BaMnIrAs$_{2}$ (space group I$\bar{4}$m2, #119), (100) surface, film thickness 5.9 Å by GGA-PBEsol (remark: not the ground state) → density of electronic states g(E) within roughly 0.2 eV on either side of the Fermi level 0.495 states/eV per atom, spin polarisation in the vicinity of the Fermi level -28.48 %, maximum atom-resolved spin moment 3.347 μ_B